Crystal	Symmetry	System	Functional	avg. transverse strain ε_T [%]
BaBiLi	P-62m, hexagonal	under uniaxial strain of +1% in the [0001] direction	PBE	-0.319
CdSnSb2	P3m1	+2% uniaxial strain along [0001]	PBEsol	-0.514